When Ni<sub>5</sub>Ag (P4/mmm, #123) is calculated with r²SCAN (remark: without LO-TO splitting), the highest-frequency Γ mode without LO–TO splitting is 287 cm-1.
We ran GGA-PBEsol on ZrRuZnIn (F-43m, #216) (remark: without LO-TO splitting) and found that its highest-frequency Γ mode without LO–TO splitting is 198 cm-1.
When CdHg<sub>3</sub>Zn<sub>4</sub>S<sub>8</sub> (P3m1, #156) is calculated with r²SCAN (remark: without LO-TO splitting), the highest-frequency Γ mode without LO–TO splitting is 335 cm-1.
We ran MACE-MPA-0 (machine-learned potential) on Ca<sub>2</sub>AuGa<sub>3</sub> (Cm, #8) (-2.4% uniaxial deformation along [001]) (remark: without LO-TO splitting) and found that its highest-frequency Γ mode without LO–TO splitting is 179 cm-1.
We ran MACE-MPA-0 (machine-learned potential) on ZrNbMoPd (F-43m) (remark: without LO-TO splitting) and found that its highest-frequency Γ mode without LO–TO splitting is 179 cm-1.
When Rb<sub>2</sub>WOCl<sub>5</sub> (I4mm, #107) (-0.75% uniaxial deformation along [001]) is calculated with PET-OMat-S (machine-learned potential) (remark: without LO-TO splitting), the highest-frequency Γ mode without LO–TO splitting is 876 cm-1.
When ScSBr (C2/m, #12) is calculated with HSE06+D3 (remark: without LO-TO splitting), the highest-frequency Γ mode without LO–TO splitting is 345 cm-1.
When V2MoAu (P4/mmm) is calculated with HSEsol (remark: without LO-TO splitting), the highest-frequency Γ mode without LO–TO splitting is 301 cm-1.
When BiAsTe3 (Cm) is calculated with rVV10 (remark: without LO-TO splitting), the highest-frequency Γ mode without LO–TO splitting is 173 cm-1.
We ran HISS on Ca<sub>2</sub>IrPt<sub>3</sub> (R-3m, #166) (remark: without LO-TO splitting) and found that its highest-frequency Γ mode without LO–TO splitting is 225 cm-1.
We ran SevenNet-l3i5 (machine-learned potential) on Ba<sub>2</sub>GaSn (Amm2, #38) (remark: without LO-TO splitting) and found that its highest-frequency Γ mode without LO–TO splitting is 123 cm-1.
When Mg<sub>2</sub>Zn<sub>5</sub>S<sub>7</sub> (R3m, #160) (in the Mg<sub>2</sub>Cd<sub>5</sub>S<sub>7</sub> lattice) is calculated with GGA-PBEsol (remark: without LO-TO splitting), the highest-frequency Γ mode without LO–TO splitting is 333 cm-1.
When Si2SnGe (Cc) (-2% uniaxial strain along [001]) is calculated with r²SCAN (remark: without LO-TO splitting), the highest-frequency Γ mode without LO–TO splitting is 496 cm-1.
When Mg3Rh2PdIn3 (P-62m) is calculated with HSE (remark: without LO-TO splitting), the highest-frequency Γ mode without LO–TO splitting is 298 cm-1.
We ran HSE on NaY<sub>2</sub>AgSe<sub>4</sub> (P2/m, #10) (-3% uniaxial deformation along [010]) (remark: without LO-TO splitting) and found that its highest-frequency Γ mode without LO–TO splitting is 226 cm-1.
When TaMoSi (Cmcm, #63) is calculated with MACE-MPA-0 (machine-learned potential) (remark: without LO-TO splitting), the highest-frequency Γ mode without LO–TO splitting is 409 cm-1.
We ran MACE-MPA-0 (machine-learned potential) on Si<sub>5</sub>GeSn<sub>4</sub> (R3m, #160) (under 2 GPa) (remark: without LO-TO splitting) and found that its highest-frequency Γ mode without LO–TO splitting is 420 cm-1.
When Na<sub>2</sub>PtI<sub>6</sub> (R-3, #148) is calculated with HSE06+D3(BJ) (remark: without LO-TO splitting), the highest-frequency Γ mode without LO–TO splitting is 191 cm-1.
When In<sub>3</sub>GaSb<sub>2</sub>As<sub>6</sub> (P3m1, #156) (in the In<sub>3</sub>GaAl<sub>2</sub>As<sub>6</sub> lattice) is calculated with r²SCAN (remark: without LO-TO splitting), the highest-frequency Γ mode without LO–TO splitting is 283 cm-1.
When K2VBr3F (Immm) is calculated with HSE (remark: not the ground state; without LO-TO splitting), the highest-frequency Γ mode without LO–TO splitting is 379 cm-1.
When Hf<sub>5</sub>W (P4/mmm, #123) is calculated with HISS (remark: without LO-TO splitting), the highest-frequency Γ mode without LO–TO splitting is 149 cm-1.
We ran MEAM (force field) on rock-salt titanium(IV) carbide (Fm-3m, #225) (-0.75% uniaxial deformation along [001]) (remark: without LO-TO splitting) and found that its highest-frequency Γ mode without LO–TO splitting is 708 cm-1.
When Ti<sub>2</sub>AgAl<sub>3</sub> (Cmmm, #65) ((010) plane strained biaxially by +1.5%) is calculated with EAM (force field) (remark: doubtful: it relaxed to a cell whose proportions differ from the given one's by over 8%; without LO-TO splitting), the highest-frequency Γ mode without LO–TO splitting is 269 cm-1.
We ran EAM (force field) on Ti2CuAl9 (P-3m1) (remark: without LO-TO splitting) and found that its highest-frequency Γ mode without LO–TO splitting is 304 cm-1.